Calculated properties

formula & symmetry & system & theory & remark & result \\
\hline
Mo & Im-3m & cleavage through a sheet of Te on Mo sites in the (100) plane, 2.52 Te per nm² or 1 per 4 primitive cells of the plane, neutral cell, cut between atomic planes 1.58 Å apart & PBEsol on rescaled r2SCAN geometries & the same calculation in r2SCAN missed its lab check; may be of another magnetic state & change in relaxed ideal work of fracture per Te atom (energy at the new surface minus that in the bulk, negative if embrittling) -3.45 eV; change in relaxed work of separation ΔW$_{sep}$/W$_{sep}$,0 relative to the pure crystal -19.9 % \\
Al in place of Hf at the 180° domain wall on (010) in polar orthorhombic (Pca21) HfO2 & - & with the tetragonal pattern kept and the polar layers in register, at -1% biaxial strain across the polar axis, charge -1, defect at (0, 0, 0) of the non-polar parent's cell, one defect per 53 Å² of wall, wall moving with oxygen staying in its cation tetrahedron & LDA on r2SCAN+rVV10 geometries & not checked against measurements; the wall slides freely from some places; uncorrected for its images' field, which can attract the wall & overall energy barrier for the domain wall to pass the defect, easier direction 0.439 eV; ΔE$_{barrier}$ for the DW to pass the defect, overall, harder direction 0.439 eV \\
[Ba(C$_3$H$_3$O$_4$)(H$_2$O)$_8$]⁺ cation in water & - & capped square antiprismatic, singlet, ligand bound by 1 carboxyl O, protonated at carboxyl O; ligand, in any protonation state: malonate & ωB97M-V/SMD//B3LYP-D4 with no outer waters & - & highest occupied orbital eigenvalue ε$_H$ -10.139 eV; LUMO energy (may be a diffuse state) 0.279 eV; continuum solvation energy -395.6 kJ mol⁻¹; μ about the COM 20.59 D \\
HBr* → Br* + H* on Al-terminated Al$_3$Ta(110) with 7.2 Br/nm² preadsorbed & - & slab area 1.4 × 10⁻¹⁴ cm² per cell & harmonic transition-state theory on RPBE//rev-vdW-DF2 & the layer has a lower arrangement that the search missed; the surface itself rearranges; may include a further rebuilding of the surface; any barrier to entering the layer is left out; the saddle is mainly another motion than the bond's breaking & log₁₀ of the reaction probability per gas-surface collision at 300 °C, without blocking by the layer -11.0 \\
amorphous 1:1:2 indium-gallium-zinc oxide & - & O atom (of a hydroxyl; neighbours Zn at 2.09 Å (which has 4 O), In at 2.16 Å (6 O), In at 2.32 Å (5 O); H at 0.995 Å; 1.0 Å from the defect) at interstitial H (charge +1; as a hydroxyl; nearest metals Zn at 2.5 Å, Zn at 2.5 Å, In at 2.7 Å, In at 2.7 Å and In at 2.7 Å) & r²SCAN & not checked against measurements; a learned potential made the glass; includes a lasting rearrangement of the glass; without the cell's charged background, about 0.2 eV higher per unit of positive charge; with the core hole its sign may differ & O 1s BE shift (initial state only) vs. mean O BE of the defect-free film 0.57 eV; initial-state O 1s core-level binding energy shift relative to the same atom in the defect-free structure 1.10 eV \\
non-crystalline GeSe$_2$ & - & reaction Ge-Se + H2S → Ge-SH + H-Se of one molecule with one Ge-Se bond, at one 2.39 Å bond picked as typical, with the attacked Ge bonded to 4 Se, and the leaving Se to 1 Se and 1 Ge at an angle of 102° to the bond, at the transition state & r2SCAN+rVV10 & a learned potential made the glass; the highest of 3 saddles & partial charge of the attacked germanium from Bader analysis 1.03 e; leaving Se Bader charge -0.29 e; q$_{Bader}$(S of the molecule) -0.16 e; Bader effective charge of the H atom that undergoes transfer 0.15 e \\
R-3c α-Ga$_2$O$_3$ with 1.56% Ce_Ga (Ce concentration 6.5×10²⁰ cm⁻³) & - & periodically repeated neutral dopants, lattice constants fixed at the undoped r2SCAN values, no SOC & r²SCAN & the same calculation in HSE06 missed its lab check; dopant states pin the Fermi level, so the carrier count is an estimate & cc component of the optical mass tensor for undoped host bands rigidly filled to the same electron density 0.309 m₀; m*$_{opt}$ ⊥ c (undoped host, rigid bands, same n) 0.300 m₀ \\
gaseous Al(acac)3 & - & name: tris(acetylacetonato)aluminium & binary-encounter-Bethe (BEB) theory on G0W0 levels//ωB97X-D3(BJ) & not checked against measurements & total EI cross section (70 eV) 51.3 Å²; total EI cross section (100 eV) 50.6 Å²; total EI cross section (200 eV) 40.9 Å²; total EI cross section (500 eV) 24.4 Å²; total EI cross section (1000 eV) 14.9 Å² \\